First-principles data

With rev-vdW-DF2//r2SCAN+rVV10, we obtain for the reaction MoCl5 → MoCl4* + Cl* at a full inhibitor layer of acetylacetone (enol) (bound by Hacac → C5H7O2* + ½ H2; 2.7 per nm²) on bare W(110) slab (1.48 nm² cell) (remark: not checked against measurements; other bonds change too; the inhibitors move aside, over an unknown barrier) a reaction energy from the separated reactants to the adsorbed products of -1.28 eV.

With ωB97M-V//ωB97X-D3(BJ), we obtain for the gas-phase fragmentation of SiF<sub>2</sub>I⁺ to I⁺ and neutral SiF<sub>2</sub> (remark: not checked against measurements) a dissociation energy (T = 0 K) of 3.19 eV.

Calculations on the aqueous reaction H2O + Ge(SiH3)4 → Ge(OH)(SiH3)3 + SiH4 (undissociated molecules at 1 mol/L in pure water, no explicit solvent) with r2SCAN-D4/SMD//B3LYP-D4 (remark: checked against only a few measurements) yield a Δ<sub>r</sub>G(25 °C) of 20.3 kJ/mol.

Calculations on the O-site F dopant in amorphous InGaZnO (In/Ga/Zn = 4/1/1) (at an O site originally bonded to In at 2.08 Å, In at 2.12 Å, In at 2.13 Å, Fermi level at the conduction band minimum, against ½F2 and ½O2) with HISS (remark: a learned potential made the glass; not checked against measurements; one site in one model) yield a defect formation energy, q = +1 of -1.24 eV.

With ωB97M-V//r2SCAN+rVV10, we obtain for the reaction SiCl2(g) + H* → SiHCl2* (insertion in a surface bond) at a surface Si atom that is rebonded to a step on H-covered Si(001)-2×1 with rebonded SB steps (4.73 nm² cell) (remark: not checked against measurements) a binding energy before reaction (negative if bound) of -0.65 eV and an energy of the product relative to the separated reactants of -1.87 eV.

With r²SCAN, we obtain for vacancy-assisted diffusion of substitutional zinc on titanium sites in rock-salt TiN (path: the lowest for long-range travel) (remark: not checked against measurements) a migration energy ΔE<sub>m</sub> of 3.55 eV.

Calculations on a single gas-phase pair of neutral N and Sb atoms (lowest electronic state found, spin-unrestricted) with scalar-relativistic r2SCAN yield a S² expectation value at an internuclear distance of 0.15 Å of 2.00, a S² expectation value at an internuclear distance of 0.2 Å of 2.01, a S² expectation value at an internuclear distance of 0.25 Å of 2.01, a S² expectation value at an internuclear distance of 0.3 Å of 2.01, a S² expectation value at an internuclear distance of 0.35 Å of 2.01 and a S² expectation value at an internuclear distance of 0.4 Å of 2.01.

Calculations on SiF2I2 adsorbed on Si-terminated NiSi2(111) with r2SCAN+rVV10//rev-vdW-DF2 (remark: the same calculation in rev-vdW-DF2 missed its lab check) yield an adsorption energy ΔE<sub>ads</sub> (exothermic negative) of -0.51 eV and a formation energy relative to HF(g), SiH<sub>4</sub>(g), HI(g) and H<sub>2</sub>(g) of -4.50 eV.